First-principles data

| crystal | case | method | remark | outward kinetic energy left to the HfF5 once it has escaped (estimated after a recoil of 18.65 eV) [eV] | outward kinetic energy left to the HfF5 once it has escaped (estimated after a recoil of 30.91 eV) [eV] |
|---|---|---|---|---|---|
| a-HfO2 with each replaced O exchanged for 2 F, 7.5 per nm², starting from the bare surface | recoil ejection of HfF from the surface, outward normal recoil direction for the entire HfF unit, held by 1 Hf-O and 5 Hf-F bonds to the surface, Hf 2.21 Å below the uppermost atom, 1.19 nm² slab at 0 K | r²SCAN molecular dynamics | not checked against measurements; a learned potential made the glass | 3.21 | 12.93 |